## oxygen vacancy near the a-HfO<sub>2</sub>/a-SiO<sub>2</sub> interface (model 2), 0.3 Å into the amorphous HfO2 from interface 1, total charge 0, reaction: the O vacancy + H2 → 2 H on its cations
RPBE results
remark: one path at one site in one model; the H2 is bound to the site; may include a change elsewhere in the stack; a doubtful saddle; no saddle lies above both ends; not checked against measurements
reverse barrier: 1.00 eV